Simulation summary

Hg₅S₄Se (I-4m2, No. 119) by PBE0 → calculated E_g^dir 0.508 eV
K₂PbSnBr₆ (P4/m, No. 83), at 4 GPa by HSE06@PBE → calculated E_g^dir 0.788 eV
Mg₃Al₂N₄ (C2/c, No. 15), +3% biaxial strain in the (100) plane, other dimensions held by LDA → calculated E_g^dir 2.355 eV
YGa₂Al₃N₆ (P3m1, No. 156) by PW91 → calculated E_g^dir 2.257 eV